DFT results

Cu3Au-type NbIr3, under uniaxial strain of +1% in the [110] direction by PET-MAD-S 1.6 (machine-learned potential) -> lowest optical phonon frequency at Γ (imaginary shown as negative) 120.7 cm^-1
HgPbS2 (#115), P = 1 GPa by HSE06 -> lowest optical phonon frequency at Γ (imaginary shown as negative) 19.81 cm^-1
BaPd2P4 (#139) by r2SCAN -> lowest optical phonon frequency at Γ (imaginary shown as negative) 75.52 cm^-1
Zn2Cd4SeTe5 (#156), +3% biaxial strain in (0001), no Poisson relaxation by PBEsol -> lowest optical phonon frequency at Γ (imaginary shown as negative) 21.46 cm^-1